Relaxed structures from a DFT study of gaseous NbCl5(py); name: pentachloro(pyridine)niobium

They can include metastable forms and fragments. An ion may have rearranged or come apart. Learned potentials proposed many of the starting structures.

The neutral form of NbCl5(py) (5 C, 5 Cl, 5 H, 1 N and 1 Nb atoms, singlet), relaxed in ωB97X-D3(BJ):
17
pbc="F F F"
Nb -1.038 -0.142 2.266
Cl -2.738 -1.21 1.109
Cl 0.9 0.957 2.905
Cl -1.973 -0.27 4.312
Cl 0.122 -2.146 2.354
Cl -1.96 1.895 1.654
C -0.052 -1.07 -0.701
C 0.517 -1.034 -1.968
C 1.105 0.15 -2.408
C 1.1 1.255 -1.558
C 0.509 1.134 -0.306
N -0.056 -0.006 0.116
H -0.522 -1.976 -0.318
H 0.493 -1.928 -2.594
H 1.563 0.212 -3.4
H 1.547 2.206 -1.852
H 0.483 1.973 0.39

The cation of NbCl5(py) (5 C, 5 Cl, 5 H, 1 N and 1 Nb atoms, charge +1, doublet), relaxed in ωB97X-D3(BJ):
17
pbc="F F F"
Nb -1.279 -0.061 2.114
Cl -2.78 -1.353 1.097
Cl 0.967 0.545 2.879
Cl -2.041 -0.245 4.193
Cl 0.339 -1.872 2.435
Cl -1.907 2.039 1.72
C -0.123 -1.048 -0.726
C 0.549 -1.041 -1.939
C 1.193 0.127 -2.348
C 1.138 1.246 -1.517
C 0.445 1.159 -0.319
N -0.183 0.034 0.077
H -0.63 -1.949 -0.38
H 0.564 -1.946 -2.55
H 1.73 0.164 -3.299
H 1.627 2.184 -1.788
H 0.391 2.017 0.351

The anion of NbCl5(py) (5 C, 5 Cl, 5 H, 1 N and 1 Nb atoms, charge -1, doublet), relaxed in ωB97X-D3(BJ):
17
pbc="F F F"
Nb -1.019 -0.127 2.238
Cl -2.774 -1.48 1.258
Cl 0.813 1.233 3.054
Cl -2.002 -0.237 4.367
Cl 0.367 -2.042 2.351
Cl -2.085 1.829 1.434
C -0.167 -1.026 -0.753
C 0.388 -0.994 -2.03
C 1.099 0.138 -2.425
C 1.229 1.194 -1.523
C 0.641 1.079 -0.266
N -0.042 -0.009 0.105
H -0.741 -1.882 -0.391
H 0.256 -1.848 -2.698
H 1.548 0.196 -3.421
H 1.778 2.103 -1.782
H 0.712 1.871 0.482

The neutral form of NbCl4(py) (5 C, 4 Cl, 5 H, 1 N and 1 Nb atoms, doublet), relaxed in ωB97X-D3(BJ):
16
pbc="F F F"
Nb -1.641 0.882 1.81
Cl -2.059 2.337 0.088
Cl 0.157 1.105 3.222
Cl -3.194 1.825 3.235
Cl -2.469 -1.256 1.918
C 1.148 0.447 0.191
C 2.017 0.069 -0.826
C 1.554 -0.79 -1.821
C 0.234 -1.235 -1.759
C -0.567 -0.809 -0.707
N -0.119 0.015 0.252
H 1.469 1.114 0.992
H 3.041 0.448 -0.83
H 2.212 -1.109 -2.634
H -0.178 -1.907 -2.515
H -1.604 -1.136 -0.618

The cation of NbCl4(py) (5 C, 4 Cl, 5 H, 1 N and 1 Nb atoms, charge +1, singlet), relaxed in ωB97X-D3(BJ):
16
pbc="F F F"
Nb -1.421 -0.503 2.119
Cl -0.396 1.329 2.854
Cl -3.253 -0.274 0.88
Cl -2.499 -0.942 4.019
Cl -0.319 -2.433 2.029
C 1.118 -0.054 0.298
C 1.968 0.205 -0.765
C 1.416 0.484 -2.017
C 0.03 0.49 -2.148
C -0.755 0.22 -1.033
N -0.227 -0.049 0.175
H 1.527 -0.275 1.286
H 3.048 0.187 -0.607
H 2.059 0.694 -2.876
H -0.454 0.702 -3.104
H -1.841 0.219 -1.11

The anion of NbCl4(py) (5 C, 4 Cl, 5 H, 1 N and 1 Nb atoms, charge -1, triplet), relaxed in ωB97X-D3(BJ):
16
pbc="F F F"
Nb -1.596 0.946 1.833
Cl -1.426 2.89 0.447
Cl 0.311 0.495 3.207
Cl -2.968 1.941 3.557
Cl -3.153 -0.8 1.29
C 0.95 0.651 -0.043
C 1.87 0.227 -0.998
C 1.569 -0.894 -1.772
C 0.354 -1.542 -1.552
C -0.508 -1.046 -0.574
N -0.218 0.029 0.167
H 1.145 1.522 0.584
H 2.807 0.774 -1.125
H 2.268 -1.255 -2.532
H 0.065 -2.424 -2.128
H -1.471 -1.515 -0.362
